Calculated properties

compound & case & functional & remark & shortest bond length Hf-O [Å] & longest bond length Hf-O [Å] & bond length Hf-Cl (to the adsorbate) [Å] \\
\hline
hydroxylated m-HfO$_{2}$(001) at a bridging OH coverage of 7.6 nm⁻² & surface Hf atom (bonded to 6 O, and to Cl of the adsorbate; 1.1 Å below the adsorbate-free surface's top heavy atom) beside the adsorbed product of the step O-H* + O-HfCl3* → (O)2HfCl2* + HCl (earlier: HfCl4 binds at O-H and loses Cl as HCl), coverage 0.95 × 10¹⁴ cm⁻² & r2SCAN+rVV10 & the product may have lower forms & 2.07 & 2.27 & 2.77 \\